DFT results

SOGGA gives In$_3$AsSb$_2$ (space group Cm, No. 8) an electronic DOS in a window of about ±0.4 eV centered on the Fermi energy of 0.406 states/eV per atom.
optB88-vdW predicts that Sr$_3$Ti$_2$RuO$_9$ (space group P-3m1, No. 164) has an electronic DOS in a window of about ±0.4 eV centered on the Fermi energy of 0.226 states/eV per atom, a DOS spin polarization near E$_F$ of -34.43 % and a maximum site-projected spin moment of 1.271 μ_B.
r2SCAN+SOC predicts that Ir5Sn7 (space group I4mm) has an electronic DOS in a window of about ±0.4 eV centered on the Fermi energy of 0.363 states/eV per atom.
r²SCAN gives a neutral Cu antisite on the Au site (next to 10 Au and 2 Cu) in Au$_8$Cu (space group I4/mmm, No. 139) (calculated in a cell of 27 atoms) an electronic DOS in a window of about ±0.4 eV centered on the Fermi energy of 0.271 states/eV per atom.
PBEsol gives Ru substituting for Ir in CaZrIr$_4$Si$_4$ (space group P4/mmm, No. 123) (1-in-12 replacement) an electronic DOS in a window of about ±0.4 eV centered on the Fermi energy of 0.328 states/eV per atom.
r2SCAN+SOC gives a neutral missing N atom (4-fold site) in Ca$_5$TaN$_4$F$_2$ (space group Amm2, No. 38) (calculated in a cell of 36 atoms) an electronic DOS in a window of about ±0.4 eV centered on the Fermi energy of 0.153 states/eV per atom.
PBEsol gives Pt$_6$PdAl (space group P4/mmm, No. 123) an electronic DOS in a window of about ±0.4 eV centered on the Fermi energy of 0.927 states/eV per atom.
HSE06 predicts that Ge substituting for As in BaCu6As2 (space group P4/mmm) (25% Ge) has an electronic DOS in a window of about ±0.4 eV centered on the Fermi energy of 0.260 states/eV per atom.
PBEsol gives Y$_6$GaTe$_5$ (space group C2/m, No. 12) an electronic DOS in a window of about ±0.4 eV centered on the Fermi energy of 0.436 states/eV per atom, a G$_{VRH}$ of 34.07 GPa, an aggregate Young's modulus Y (VRH) of 86.85 GPa, a Poisson's ratio from the Hill-averaged bulk and shear moduli of 0.275, a polycrystalline longitudinal sound velocity of 4.209 km s⁻¹ and a polycrystalline shear wave velocity of 2.346 km s⁻¹.
SCAN+rVV10 gives F substituting for O in LaIrSbO$_6$ (space group P312, No. 149) (1-in-18 replacement) an electronic DOS in a window of about ±0.4 eV centered on the Fermi energy of 0.238 states/eV per atom, a DOS spin polarization near E$_F$ of -59.46 %, a M$_{tot}$ per cell of 2 μ_B and a maximum site-projected spin moment of 0.527 μ_B.
HSE06 predicts that Mo2V2STe7 (space group P3m1) has an electronic DOS in a window of about ±0.4 eV centered on the Fermi energy of 0.266 states/eV per atom, a DOS spin polarization near E$_F$ of 11.03 % and a maximum site-projected spin moment of 1.706 μ_B.
PBEsol gives Pt substituting for Rh in HfRh$_2$Ga (space group I4/mmm, No. 139) (1-in-16 replacement) an electronic DOS in a window of about ±0.4 eV centered on the Fermi energy of 0.300 states/eV per atom.
PBEsol predicts that Sr$_3$Fe$_2$CoO$_9$ (space group P-3m1, No. 164) has an electronic DOS in a window of about ±0.4 eV centered on the Fermi energy of 0.318 states/eV per atom, a DOS spin polarization near E$_F$ of -52.86 % and a maximum site-projected spin moment of 2.517 μ_B.
r²SCAN gives As substituting for Ge (8-fold site) in CaZn4Ge3 (space group P4/mmm) (1 in 12) an electronic DOS in a window of about ±0.4 eV centered on the Fermi energy of 0.170 states/eV per atom.
rev-vdW-DF2 gives Mg$_4$PdAg$_2$ (space group R-3m, No. 166) an electronic DOS in a window of about ±0.4 eV centered on the Fermi energy of 0.315 states/eV per atom.
r²SCAN gives Hf substituting for Y (next to 12 Si) in Y2PtSi3 (space group P6/mmm) (1 in 8) an electronic DOS in a window of about ±0.4 eV centered on the Fermi energy of 0.291 states/eV per atom.
HSE06 gives rock-salt TaC (space group Fm-3m) an electronic DOS in a window of about ±0.4 eV centered on the Fermi energy of 0.257 states/eV per atom.
r2SCAN+SOC predicts that CaYAgAl (space group F-43m, No. 216) has an electronic DOS in a window of about ±0.4 eV centered on the Fermi energy of 0.519 states/eV per atom.
PBEsol gives a neutral missing Ti atom (site 3 of 4) in ZrNbTi$_6$Si$_8$ (space group P2/m, No. 10) (calculated in a cell of 32 atoms) an electronic DOS in a window of about ±0.4 eV centered on the Fermi energy of 0.613 states/eV per atom.
r²SCAN predicts that Zr substituting for Ti in Ti$_2$V$_2$GaS$_8$ (space group Imm2, No. 44) (1-in-4 replacement) has an electronic DOS in a window of about ±0.4 eV centered on the Fermi energy of 0.250 states/eV per atom, a DOS spin polarization near E$_F$ of 39.38 %, a M$_{tot}$ per cell of 9.314 μ_B and a maximum site-projected spin moment of 1.795 μ_B.
TM gives Hf substituting for Sc (site 1 of 3) in YSc$_3$Cu$_4$ (space group P4/mmm, No. 123) (1-in-12 replacement) an electronic DOS in a window of about ±0.4 eV centered on the Fermi energy of 0.818 states/eV per atom.
r2SCAN+D3(BJ) gives Cu$_2$VSe$_2$S$_2$ (space group Cmm2, No. 35) an electronic DOS in a window of about ±0.4 eV centered on the Fermi energy of 0.636 states/eV per atom and an energy of mixing ΔE$_{mix}$ (reference states: Cu$_2$VS$_4$ and Cu$_2$VSe$_4$, both in space group P-42m) of -3.468 meV per atom.
r2SCAN+D3(BJ) gives SrPd$_2$Bi$_2$ (space group P-1, No. 2) an electronic DOS in a window of about ±0.4 eV centered on the Fermi energy of 0.440 states/eV per atom.
SG4 gives TiNbGaC (space group P-6m2, No. 187) an electronic DOS in a window of about ±0.4 eV centered on the Fermi energy of 0.335 states/eV per atom.